DFT results

We ran PBE on hcp hafnium (+0.75% (10-10) biaxial strain) and found that its density of states within about 0.2 eV of the Fermi level is 0.793 states/eV per atom, its mean Fermi velocity is 3.928 10⁵ m/s, its energy relative to the unstrained cell is 1.863 meV/atom and its mean in-plane stress, positive in tension is 1.527 GPa.
When TiN (titanium nitride) (uniaxial strain ε = -3.6% along [111]) is calculated with PBE, the density of states within about 0.2 eV of the Fermi level is 0.414 states/eV per atom, the mean Fermi velocity is 7.049 10⁵ m/s, the energy relative to the unstrained cell is 16.40 meV/atom and the uniaxial stress, positive in tension is -14.79 GPa.
We ran SCAN on gamma′-Fe₄C (uniaxial strain ε = +2.4% along [110]) and found that its density of states within about 0.2 eV of the Fermi level is 0.632 states/eV per atom, its spin polarisation near the Fermi level is -59.30 % and its largest spin moment on one atom is 3.102 μB.
We ran PBE on Ti2SiGe (Pmmm) and found that its density of states within about 0.2 eV of the Fermi level is 0.576 states/eV per atom.
We ran PW91 on Ni₄AuCuSn₂ (R-3m, #166) (+3% (0001) biaxial strain) and found that its density of states within about 0.2 eV of the Fermi level is 0.534 states/eV per atom.
We ran PBE+rVV10L on ZrRu₃C (Pm-3m, #221) and found that its density of states within about 0.2 eV of the Fermi level is 0.306 states/eV per atom.
When MgInB₂C₂ (Pmm2, #25) is calculated with LDA, the density of states within about 0.2 eV of the Fermi level is 0.178 states/eV per atom.
When NiCuAl2 (P4/mmm) is calculated with PBEsol, the density of states within about 0.2 eV of the Fermi level is 0.223 states/eV per atom and the mean Fermi velocity is 9.280 10⁵ m/s.
We ran PBEsol on Ag₂CdPb (Fm-3m, #225) and found that its density of states within about 0.2 eV of the Fermi level is 0.321 states/eV per atom, its mean Fermi velocity is 11.84 10⁵ m/s, its elastic constant C11 is 71.29 GPa, its elastic constant C12 is 74.16 GPa and its elastic constant C44 is 8.82 GPa.
We ran PBEsol on In₂GaS₃ (Immm, #71) (+0.75% (001) biaxial strain) and found that its density of states within about 0.2 eV of the Fermi level is 0.314 states/eV per atom.
We ran PBEsol on theta-dinickel silicide (P6₃/mmc, #194) (remark: doubtful: the average over energy may be far from the value at the Fermi level itself, and can even change the other way) and found that its density of states within about 0.2 eV of the Fermi level is 0.554 states/eV per atom.
We ran r2SCAN on CaAl2Ge2 (P-3m1) (+1.6% uniaxial strain along [0001]) and found that its density of states within about 0.2 eV of the Fermi level is 0.054 states/eV per atom.